Calculated properties

| Compound | Case | Method | Remark | Result |
|---|---|---|---|---|
| non-crystalline Al₂SiO₅ | one H2 molecule, at one cell's lowest site, centred 2.56 Å from the nearest atom of the undisturbed glass, closest contact H to O 2.24 Å | PBE0-D3(BJ) on r2SCAN+rVV10 geometries | not checked against measurements; a learned potential made the glass | E_sol (vs. free gas, < 0 if bound) -0.09 eV |
| 4H-SiC | F replacing C neighboring P replacing Si, in its lowest form at each charge | HSE06 | not checked against measurements | charge-state transition level (+2/+1) referenced to the VBM 2.02 eV; pressure coefficient of the energy separation from the VBM up to the (+2/+1) level 11 meV/GPa; pressure coefficient of the (+2/+1) transition level relative to the conduction band, as depth below the CBM -9 meV/GPa |
| gas-phase reaction CrO2Cl2 + H2O → CrO2Cl(OH) + HCl | - | r2SCAN-D4//PBE0-D3(BJ) | not checked against measurements; the barrier from the reactants' complex may be much higher | enthalpy of activation at 298 K (one step, relative to separated reactants) 63.6 kJ/mol |
| the gas-phase dissociative ionization e⁻ + IrH2Cl2 → IrH2Cl⁺ + Cl + 2 e⁻ | - | CCSD(T)//ωB97X-D3(BJ) | not checked against measurements | thermochemical threshold at 0 K 12.46 eV |
| interfacial Ge dangling bond (Si₂Ge back-bonds) at SiO₂ on unstrained Si₀.₅Ge₀.₅(001) | 0.9 Å into the Si0.5Ge0.5 from interface 1, total charge 0, reaction: Ge• + HF → Ge-F + H | r2SCAN+rVV10 | one path at one site in one model; the released atom ends up bonded, not free; not checked against measurements | initial-state energy relative to the isolated neutral dangling bond and gas-phase HF -0.39 eV; transition-state energy relative to the isolated neutral dangling bond and gas-phase HF 0.81 eV; total-energy change from separated reactants to separated products 0.90 eV |
| [Ce(C₂O₄)(OH)(H₂O)₄] in water | distorted capped trigonal prismatic, doublet, ligand bound by 2 carboxyl O; ligand, in any protonation state: oxalate | B3LYP-D4/C-PCM with no outer waters | a structure keeps a stray imaginary mode | highest harmonic vibrational frequency 3842 cm^-1 |
| a-In-Ga-O (cation ratio In:Ga = 1:5) | Ga atom (bonded to 5 O at 1.88 to 1.98 Å), defect-free, quenched sample 1 | LAK on r2SCAN geometries | such values missed their lab check; a learned potential made the glass | NQCC C_Q for Ga-71 -16.4 MHz |
| the aqueous cleavage of the Si-O bond of Si(OH)3-OH by NH2O⁻ | 3 further explicit waters, etchant at 1 mol/L, associative path | ωB97M-V/SMD//B3LYP-D4 | this method missed its lab check | electronic complexation energy (reactant complex minus separated reactants) -91.1 kJ/mol; electronic energy of transition state 1 (silicon–oxygen bond formation) referenced to the infinitely separated reactants -49.7 kJ/mol; electronic energy of the intermediate adduct with respect to the isolated reactants -75.0 kJ/mol; electronic energy of TS2 (Si-O bond cleavage) relative to the separated reactants -25.5 kJ/mol; electronic energy of the post-reactive complex measured from the reactants at infinite separation -78.3 kJ/mol |
| the gas-phase ligand exchange Ga(CH3)3 + SiH(CH3)3 → GaH(CH3)2 + Si(CH3)4 | - | ωB97X-D3(BJ) | - | r(Ga–H) for the bond formed in the first product 1.58 Å; Mayer bond order of the new Ga-H bond in the first product 0.94; Ga Hirshfeld charge (first product) 0.47 e; length of the newly formed Si–C bond in the second product 1.88 Å; MBO(Si–C) for the new bond in the second product 1.12; Hirshfeld charge at the Si center of the second product 0.39 e |
| reaction Me-amd* → CH3CNCH3* + CH3N* on Ni/Si-terminated NiSi(111) | Me-amd: N,N'-dimethylacetamidinate | harmonic transition-state theory on optB88-vdW//rev-vdW-DF2 | the same calculation in rev-vdW-DF2 missed its lab check on barriers | decadic logarithm of the forward rate coefficient in s⁻¹ at 200 °C 8.6; decadic logarithm of the forward rate coefficient in s⁻¹ at 300 °C 9.4; decadic logarithm of the forward rate coefficient in s⁻¹ at 400 °C 9.9; log10(k_rev/s⁻¹) at 300 °C, per site at unit coverages 3.5 |
| dissociation of TiF₂(OH) into TiF(OH) and F in the gas phase | - | CCSD(T)//ωB97X-D3(BJ) | not checked against measurements | bond dissociation energy at 0 K 6.49 eV |
| aqueous conversion of [Pb(C3H4N2)(OH)(H2O)2]⁺ (distorted seesaw, singlet, ligand bound by 1 ring N, protonated at ring N) to [Pb(C3H4N2)(OH)]⁺ (bent, singlet, ligand bound by 1 ring N, protonated at ring N) | balanced by liquid water; ligand, in any protonation state: pyrazole | r2SCAN-D4/SMD//B3LYP-D4 with no outer waters | not checked against measurements | Gibbs energy change under standard-state conditions at 25 °C 14.8 kJ/mol |
| bare Cu(111) | ordered monolayer of the phosphonic acid C8H19O3P (R-PO(OH)2 → RPO3* + H2, R = octyl), 3.64 molecules per nm², 1 per cell | rev-vdW-DF2 | this kind of calculation missed its lab check; such tilts were far too large | tilt angle of the tails relative to the surface normal 48 degrees |
| gas-phase dissociative attachment (e + CH₂SH → SH⁻ + CH₂) | parent molecule: sulfanylmethyl radical | B2GP-PLYP-D3(BJ)//ωB97X-D3(BJ) | not checked against measurements | thermochemical threshold at 0 K 1.58 eV |
| thermal ALD of CuAl2 on Al-terminated θ-CuAl2(001) from Cu(dmap)2, then Al(CH3)2Cl, then H2 | doses: 10 Pa for 2 s then 100 Pa for 10 s then 100 Pa for 10 s, with 5 s purges, dmap: 1-dimethylamino-2-propoxide | a mean-field microkinetic model on RPBE//rev-vdW-DF2 (worse than guessing on published processes) | this model missed its lab check; the precursor already loosens a ligand as it lands; the model has no sink for the precursor's carbon, so any that stays limits growth; saturation is unsure, as dense layers rebuild the surface; no growth of CuAl2, with solid Al2O3 favoured; that may be false, as this functional puts deposition too far uphill | net number of Al atoms deposited per unit area per cycle at 100 °C 0.00 atoms/nm²; net number of Cu atoms deposited per unit area per cycle at 100 °C 0.00 atoms/nm² |
| zb-AlN:B,Y with B on 12.5% and Y on 12.5% of cation sites | stress-free, one quasi-random Al36B6Y6N48 cell | LDA | not checked against measurements | unit-cell dimension a 4.376 Å |
| SiO₂/Si(001) | Si dangling bond (backed by three Si, a model of the Pb1 centre) with B in place of the Si near the interface, 0.7 Å into the Si from interface 2 | HISS | one site in one model; shallow levels aren't counted | thermodynamically stable charge state with the Fermi level at the Si valence band maximum 0.00 e; stable defect charge at the n-type limit of the Si gap (E_F = E_CBM) -1 e |
| bare W(110) | reaction C4H12NSi* + H2 → C4H13NSi + H* at a full inhibitor layer of bis(dimethylamino)dimethylsilane (bound by SiMe2(NMe2)2 → SiC4H12N* + C2H6N*; 1.3 per nm²), 1.48 nm² cell | r2SCAN+rVV10 | the saddle covers only an earlier part of the step; the saddle may be that of another motion | d_TS(H–Si) of the bond formed in the reaction 3.78 Å; H-H distance at the transition state, for a bond that the reaction breaks 0.75 Å; Si-W interatomic distance at the TS geometry (min. of 3 bonds broken in the reaction) 2.56 Å; longest of the 3 scissile Si–W bond lengths in the TS geometry 2.84 Å; d_TS(C–W) of the bond cleaved in the reaction 2.74 Å; d_TS(N–W) of the bond cleaved in the reaction 2.27 Å |
| Si(100)-(2×1), with one H on each dimer atom | reaction Si-H* + ZrCl4 → Si-Cl* + ZrHCl3 (ligand's swap with surface hydrogen), 1.18 nm² cell | r2SCAN+rVV10 | so low a frequency is only rough | lower limit for the imaginary reaction-coordinate frequency of the activated complex 29 cm^-1 |
| amorphous InGaZnO4 (cooled at 3 K/ps) | O atom (bonded to 2 In and 2 Zn at 1.97 to 2.30 Å), defect-free, quenched sample 3 | r2SCAN | such values missed their lab check; a learned potential made the glass | ¹⁷O quadrupole coupling constant (C_Q) 2.33 MHz; asymmetry η_Q of the quadrupole coupling tensor 0.34 |
| bare Ta(110) | ordered monolayer of the thiol C2H6S (R-SH → RS* + ½ H2, R = ethyl), 4.35 molecules per nm², 1 per cell | rev-vdW-DF2 | not checked against measurements | average reaction energy per adsorbate (uncoated surface and gas as reference, negative = favourable) -2.87 eV; areal reaction energy ΔE/A (uncoated surface and gas as reference, ΔE < 0 favorable) -12.5 eV/nm²; substrate workfunction (WF) before SAM deposition 5.01 eV |
| F at the Σ13 (510)[001] STGB in bcc Mo | one solute atom per 0.76 nm² | RPBE | only its sign in r2SCAN was checked against measurements | Rice-Wang change in work of separation per solute atom, solute left in its as-cleaved position (negative if embrittling) -2.83 eV |
| a-SiO₂ with 4.1 surface OH sites per nm² | etch step (*O)2SiCl2 + HCl(g) → (*O)SiCl3 + *OH (HCl breaking the Si-O back bond; once the site has reacted with 1 HCl), at the Si that starts bonded to O at 1.60, O at 1.61, Cl at 2.03 and Cl at 2.04 Å, whose 1.61 Å bond breaks, 1.45 nm² cell | HSE06-D3(BJ)//r2SCAN+rVV10 with a ωB97M-V cluster correction | not checked against measurements; one patch of a glass that a learned potential made; one site of one small amorphous model; the surface is metastable, as it has a lower form | adsorption energy ΔE_ads of the unreacted species (more negative = more strongly bound) -0.43 eV; reaction energy from separated reactants to product -0.07 eV |
| bare RuAl(110) | Cl atom (in Cl3W; bonded to W, and to Ru of the surface) of reacted WCl5 (split into Cl3W (on Al and Ru) and 2 × Cl (on Al and Ru)), coverage 1.00 per nm² | r2SCAN on r2SCAN+rVV10 geometries | other products may be lower | Cl Bader charge (ground state) -0.50 e; Bader charge on core-ionised Cl, counting the hole's positive charge -0.02 e; number of electrons gained by the adsorbate on core-hole formation from Bader analysis, which overestimates the charge transfer 0.74 |